Crystal; Symmetry; Case; Functional; Remark; Result
zinc-blende GaP; F-43m; interstitial As, charge -1, no free-carrier scattering, 1e20 defects/cm³; PBEsol (partly with r2SCAN force constants) + T-matrix and Boltzmann transport; "the same calculation in r2SCAN missed its lab check on dopants that give free carriers; the defect's scattering is probably a little low; from a small supercell, whose images affect the defect strongly"; "mean phonon-defect scattering rate from the force-constant change alone (0.5 THz) 0.23 ns⁻¹; mean phonon-defect scattering rate from the force-constant change alone (1 THz) 7.5 ns⁻¹; mean phonon-defect scattering rate from the force-constant change alone (1.5 THz) 150 ns⁻¹; mean phonon-defect scattering rate from the force-constant change alone (2 THz) 120 ns⁻¹; mean phonon-defect scattering rate from the force-constant change alone (3 THz) 87 ns⁻¹"
amorphous In-Ga oxide (In:Ga = 2:1); -; "O atom (neighbours Ga at 2.02 Å (which has 5 O), Ga at 2.02 Å (5 O), In at 2.11 Å (5 O), In at 2.36 Å (6 O); 3.03 Å from the defect) at an O vacancy (charge 0; the missing O was bonded to 2 In and 2 Ga; nearest metals In at 1.8 Å, Ga at 1.8 Å, In at 2.1 Å, Ga at 2.3 Å and Ga at 3.7 Å), 1 eV broadening, energy scale calibrated to ZnO's measured peak"; r2SCAN with half a core hole; "such values missed their lab check; a learned potential made the glass"; "onset of the O K-edge absorption (where the cross-section reaches 0.25 Mb) 531.53 eV; centroid of the O K-edge absorption (over 528 to 548 eV) 538.72 eV; peak energy of the O K-edge absorption (1st of 3 peaks) 533.3 eV; peak energy of the O K-edge absorption (2nd of 3 peaks) 535.0 eV; peak energy of the O K-edge absorption (3rd of 3 peaks) 539.9 eV"
Si0.5Ge0.5(100)-(2×1), with one H on each dimer atom; -; recoil ejection of H from the surface, kick 50° from the outward normal at a random open azimuth to the H atom, which has 1 H-Ge bond to the surface and is outermost, 1.22 nm² cell at 0 K; RPBE on r2SCAN geometries; not checked against measurements; frozen-atom removal energy (to take neutral H far away with every atom frozen) 2.96 eV
GaN(0001) with 3 F per 4 outermost Ga atoms; -; ligand transfer F* + AlCl(CH3)2 → CH3* + AlFCl(CH3), which hands CH3 to a top Ga atom (originally bonded to 3 N and 3 F), surface area of 1.40 nm² per cell; r2SCAN+rVV10; "this method missed its lab check on barriers; a barrierless path may exist; a bond has opened before the start, over an unknown barrier; other bonds change too; the polar slab has an unscreened field"; "activation barrier (from the adsorbed state) 0.21 eV; overall barrier (largest rise from any state to a later one, desorption included) 3.65 eV"
surface reaction CH₃CH₂OH(ads) + O(ads) → CH₃CH₂O(ads) + OH(ads) on Ru(0001) bearing 9.8 preadsorbed O per nm²; -; in-plane cell area 1.02 nm²; harmonic transition-state theory on r2SCAN+rVV10//rev-vdW-DF2; "the same calculation in rev-vdW-DF2 missed its lab check on clean surfaces' barriers; a lower minimum lies just before the saddle"; "log10 of the forward rate constant in s⁻¹ (200 °C, per site at unit coverages) 10.6; log10 of the forward rate constant in s⁻¹ (300 °C, per site at unit coverages) 10.9; log10 of the forward rate constant in s⁻¹ (400 °C, per site at unit coverages) 11.2"
short-circuited RuAl(110)/Hf₀.₅Zr₀.₅O₂(001)/RuAl(110) capacitor with a ferroelectric Pca2_1 film; -; thickness 8 cation planes, ordered alloy, CsCl-structured RuAl at the film's in-plane lattice, abrupt single-domain model, polarization from the cubic fluorite reference, 1/2 O per outermost cation added at the top interface, P pointing down, away from the top interface; PBEsol with a finer k-mesh on r2SCAN+rVV10 geometries; the same calculation in HSE06 missed its lab check; "electron barrier (interface that the polarization points away from) 1.40 eV; electron barrier (interface that the polarization points toward) 1.45 eV; hole barrier (interface that the polarization points away from) 2.65 eV; hole barrier (interface that the polarization points toward) 2.60 eV"
monoclinic P21/c Hf₀.₇₅Zr₀.₂₅O₂ with 6.25% cation-site Mg doping and 3.12% of O sites vacant for charge compensation; -; stress-free, Hf₂₃Zr₇Mg₂O₆₂ SQS supercell, one configuration; HSE06 on r2SCAN+rVV10 geometries; not checked against measurements; computed band gap (counting any defect levels) 5.25 eV
surface reaction POF₃_ads → PF₃_ads + O_ads on single-crystal Pt(111); -; -; RPBE//rev-vdW-DF2; the barrier may be too low, as DFT didn't follow the whole path; energy of the transition state relative to the gas-phase reactant 1.36 eV